Calculated properties

| crystal | case | functional | remark | result |
|---|---|---|---|---|
| methylated amorphous SiO2 (a model of SiOCH), with 2.8 Si-CH3 and 1.4 OH per nm² | reaction O-H* + Ru(tmm)(CO)3 → O-Ru(CO)3(tmm·H)* (Ru(tmm)(CO)3 = tricarbonyl(trimethylenemethane)ruthenium) at a full inhibitor layer of tris(dimethylamino)(methyl)silane (bound by SiMe(NMe2)3 + H* → SiC5H15N2* + C2H7N; 0.7 per nm²), 1.45 nm² cell | r²SCAN+rVV10 | one patch of a glass that a learned potential made; the slab may have a lower form | length of the reacting H–C bond in the transition-state structure 1.52 Å; length of the reacting Ru–O bond in the transition-state structure 2.22 Å; length of the reacting O–H bond in the transition-state structure 1.13 Å; length of the reacting Ru–C bond in the transition-state structure 3.33 Å |
| amorphous Al2O3 with 7.2 OH per nm² | reaction O-H* + Mo(MeCp)(CO)2(NO) → O-Mo(CO)2(NO)* + MeCpH (Mo(MeCp)(CO)2(NO) = dicarbonyl(methylcyclopentadienyl)(nitrosyl)molybdenum) at a full inhibitor layer of bis(dimethylamino)dimethylsilane (bound by SiMe2(NMe2)2 + H* → SiC4H12N* + C2H7N; 1.8 per nm²), 1.11 nm² cell | r²SCAN+rVV10 | an unconfirmed saddle; one patch of a glass that a learned potential made; the slab has a lower form | length of the reacting H–C bond in the transition-state structure 1.22 Å; length of the reacting Mo–O bond in the transition-state structure 2.10 Å; length of the reacting O–H bond in the transition-state structure 1.44 Å; reacting molybdenum–carbon distance at the transition state, shortest of 5 2.43 Å; reacting molybdenum–carbon distance at the transition state, longest of 5 3.04 Å |